{"compound": "ordered W0.75Mo0.25", "space_group": "Cmmm", "method": "r²SCAN", "reflectance (450 nm) [%]": 53, "reflectance (550 nm) [%]": 57, "reflectance (633 nm) [%]": 56, "reflectance (650 nm) [%]": 55}
{"compound": "Cs2Li2TiTe4", "space_group": "C222", "method": "r²SCAN+rVV10 shifted to the HSE06 gap", "refractive index at 589 nm (along a)": 2.69, "refractive index at 589 nm (along b)": 2.60, "refractive index at 589 nm (along c)": 2.58}
{"compound": "Hf2Rh3Pt3", "space_group": "Pmmm", "method": "r²SCAN", "formation energy [eV/atom]": -1.02}
{"compound": "C12H14N2NiO4", "space_group": "C2/c", "method": "r²SCAN+rVV10", "volume [Å³/atom]": 9.3}